{"compound": "tetragonal intermetallic TiCu4Zn3", "space_group": "No. 123", "method": "r²SCAN", "volume per atom [Å3/atom]": 12.9}
{"compound": "monoclinic BaMoO4 (barium molybdenum oxide)", "space_group": "No. 12", "method": "r2SCAN shifted to the HSE06 gap", "refractive index in the long-wavelength limit": 1.85, "high-frequency dielectric constant": 3.42, "refractive index at 589 nm": 1.89, "optical anisotropy Δn in the long-wavelength limit": 0.062, "589 nm birefringence": 0.067, "constringence": 35}